Formula	Case	Method	Remark	Transition-state energy relative to the gas-phase reactant [eV]
the reaction CH3CH2OH* → CH2CH2OH* + H* on Ru(0001) precovered with 1.9 (EtCp) per nm²	1.59 nm² cell	rev-vdW-DF2	this method missed its lab check on clean surfaces' barriers; any barrier to entering the layer is left out	0.24
the reaction MoF6* → MoF5* + F* on Mo(110) precovered with 10.7 NH per nm²	1.12 nm² cell	rev-vdW-DF2	this method missed its lab check on clean surfaces' barriers; any barrier to entering the layer is left out; DFT didn't follow the whole path	-1.74
the reaction BH3* → BH2* + H* on Rh(111) precovered with 4.0 Cl per nm²	1.01 nm² cell	rev-vdW-DF2	this method missed its lab check on clean surfaces' barriers; any barrier to entering the layer is left out	-2.25